Simulation summary

Q: What does r²SCAN give for tetragonal Sc4Se3Si (space group I4/mmm) (remark: without LO-TO splitting)?
A: The highest Γ-point phonon frequency is 367 cm⁻¹.

Task: estimate the r²SCAN result for orthorhombic Au2Cu (space group Immm) (on the lattice of Au2Ag) (remark: without LO-TO splitting).
Answer: highest Γ-point phonon frequency 109 cm⁻¹

Q: What does PET-MAD-S 1.6 (machine-learned potential) give for Cd4SnSe5 (space group I4/mmm) (remark: without LO-TO splitting)?
A: The highest Γ-point phonon frequency is 165 cm⁻¹.

Task: estimate the PET-OMat-S (machine-learned potential) result for tetragonal AgAlLaSi2 (space group I4mm) (remark: without LO-TO splitting).
Answer: highest Γ-point phonon frequency 326 cm⁻¹

Q: What does GGA-PBEsol give for Sc2TiAlC (space group P4/mmm) (remark: without LO-TO splitting)?
A: The highest Γ-point phonon frequency is 604 cm⁻¹.

Q: What does PET-OMat-S (machine-learned potential) give for orthorhombic BiCuO4 (space group Cmmm) (+0.5% biaxial strain in the (001) plane) (remark: without LO-TO splitting)?
A: The highest Γ-point phonon frequency is 532 cm⁻¹.

Q: What does r²SCAN give for trigonal CoHf2 (space group P-3m1) (remark: doubtful; without LO-TO splitting)?
A: The highest Γ-point phonon frequency is 179 cm⁻¹.

Task: estimate the GGA-PBEsol result for rhombohedral KLaS2 (space group R-3m) (+1.5% uniaxial strain along [1-100]) (remark: without LO-TO splitting).
Answer: highest Γ-point phonon frequency 236 cm⁻¹

Q: What does HISS give for cubic BiIrTi (space group F-43m) (at 2 GPa) (remark: without LO-TO splitting)?
A: The highest Γ-point phonon frequency is 222 cm⁻¹.

Task: estimate the r²SCAN result for monoclinic MgSnTe4Zn2 (space group C2/m) (remark: without LO-TO splitting).
Answer: highest Γ-point phonon frequency 202 cm⁻¹

Task: estimate the r2SCAN+D3(BJ) result for orthorhombic AsGeSe (space group Pnna) (remark: without LO-TO splitting).
Answer: highest Γ-point phonon frequency 324 cm⁻¹

Q: What does r²SCAN give for Sr2AlAsO6 (space group Fm-3m) (remark: without LO-TO splitting)?
A: The highest Γ-point phonon frequency is 800 cm⁻¹.

Q: What does HSE give for RbLi2SbBr6 (space group R-3) (+0.8% biaxial strain in the (0001) plane) (remark: without LO-TO splitting)?
A: The highest Γ-point phonon frequency is 252 cm⁻¹.

Q: What does GGA-PBEsol give for hexagonal CTi (space group P-6m2) (remark: without LO-TO splitting)?
A: The highest Γ-point phonon frequency is 427 cm⁻¹.

Q: What does GGA-PBEsol give for Sc3Co6In2Ga (space group C2/m) (remark: without LO-TO splitting)?
A: The highest Γ-point phonon frequency is 283 cm⁻¹.

Task: estimate the PBE0 result for monoclinic AlInN4Sc2 (space group Pm) (remark: without LO-TO splitting).
Answer: highest Γ-point phonon frequency 686 cm⁻¹

Q: What does GGA-PBEsol give for CrB-type BNi (+2.25% shear strain between [100] and [010]) (remark: without LO-TO splitting)?
A: The highest Γ-point phonon frequency is 789 cm⁻¹.

Task: estimate the r²SCAN result for monoclinic Al4N3P (space group Pm) (-1.5% biaxial strain in the (001) plane) (remark: without LO-TO splitting).
Answer: highest Γ-point phonon frequency 745 cm⁻¹

Q: What does GGA-PBEsol give for orthorhombic Se4Sn3Zn (space group Amm2) (on the lattice of Cd3ZnSe4) (remark: without LO-TO splitting)?
A: The highest Γ-point phonon frequency is 220 cm⁻¹.

Q: What does r²SCAN give for K2Cd2OSe2 (space group C2/m) (+1.5% biaxial strain in the (010) plane) (remark: without LO-TO splitting)?
A: The highest Γ-point phonon frequency is 564 cm⁻¹.

Task: estimate the GGA-PBEsol result for tetragonal PtRh (space group P4/mmm) (remark: without LO-TO splitting).
Answer: highest Γ-point phonon frequency 224 cm⁻¹

Task: estimate the r²SCAN result for tetragonal AlCu2GaSe4 (space group I-4) (remark: without LO-TO splitting).
Answer: highest Γ-point phonon frequency 348 cm⁻¹

Task: estimate the HSE result for NbRuNiAl (space group I-4m2) (at 2 GPa) (remark: without LO-TO splitting).
Answer: highest Γ-point phonon frequency 347 cm⁻¹

Q: What does GGA-PBEsol give for K2ScSbTe3S (space group Pm) (+2.4% uniaxial strain along [001]) (remark: without LO-TO splitting)?
A: The highest Γ-point phonon frequency is 244 cm⁻¹.

Task: estimate the AM05 result for monoclinic Hg3I3N (space group Pm) (remark: without LO-TO splitting).
Answer: highest Γ-point phonon frequency 480 cm⁻¹

Q: What does PET-MAD-S 1.6+D3(BJ) (machine-learned potential) give for Ga2TeS4 (space group C2/m) (remark: without LO-TO splitting)?
A: The highest Γ-point phonon frequency is 406 cm⁻¹.

Q: What does GGA-PBEsol give for trigonal In5N6Sc (space group P3m1) (remark: without LO-TO splitting)?
A: The highest Γ-point phonon frequency is 626 cm⁻¹.

Q: What does optB86b-vdW give for tetragonal CoMnSe2 (space group P-4m2) (remark: doubtful; without LO-TO splitting)?
A: The highest Γ-point phonon frequency is 308 cm⁻¹.

Q: What does SevenNet-0 (machine-learned potential) give for tetragonal HfN3NbTi (space group I4mm) (at 3 GPa) (remark: without LO-TO splitting)?
A: The highest Γ-point phonon frequency is 637 cm⁻¹.

Q: What does r²SCAN give for PtS (space group P42/mmc) (+2% uniaxial strain along [100]) (remark: without LO-TO splitting)?
A: The highest Γ-point phonon frequency is 472 cm⁻¹.

Task: estimate the PET-OMat-S (machine-learned potential) result for monoclinic GeSi4Sn3 (space group P2) (remark: without LO-TO splitting).
Answer: highest Γ-point phonon frequency 405 cm⁻¹

Task: estimate the rVV10 result for TiWS2Te2 (space group P-6m2) (remark: without LO-TO splitting).
Answer: highest Γ-point phonon frequency 345 cm⁻¹